Calculated properties

## YZnPO (R-3m)
r2SCAN results
net moment: 0.00 μB/atom

## U3O8(OH)2 (P-1)
r2SCAN results
net moment: 0.00 μB/atom

## half-Heusler BiPdPr
r2SCAN results
remark: 4f moments left out
net moment: 0.00 μB/atom

## AgAsO3 (C2/m, No. 12)
r2SCAN results
net moment: 0.00 μB/atom

## Zr5BN4 (I4/m, No. 87)
r2SCAN results
net moment: 0.00 μB/atom

## Fe8O9 (P1)
r2SCAN+U results
net moment: 0.00 μB/atom

## hydrated lime-II
r2SCAN+rVV10 results
net moment: 0.00 μB/atom

## Zr3GeO8 (I-42m, No. 121)
r2SCAN results
net moment: 0.00 μB/atom

## Y2CTe (P63/mmc)
r2SCAN results
net moment: 0.00 μB/atom

## BiBaF5 (P2_1/c, No. 14)
r2SCAN+rVV10 results
net moment: 0.00 μB/atom

## CoCu2Sr2O2Se2 (I4/mmm, No. 139)
r2SCAN results
net moment: 0.00 μB/atom

## V3BO6 (Pnma, No. 62)
r2SCAN+U+rVV10 results
remark: the magnetic order is undecided
net moment: 0.60 μB/atom

## Th2MnN3 (Immm, No. 71)
r2SCAN results
net moment: 0.00 μB/atom

## IrY3O6 (R-3, No. 148)
r2SCAN results
net moment: 0.00 μB/atom

## HfZnN2 (P3m1, No. 156)
r2SCANh results
net moment: 0.00 μB/atom

## Ba2ZnP2 (Ibam)
r2SCAN+rVV10 results
net moment: 0.00 μB/atom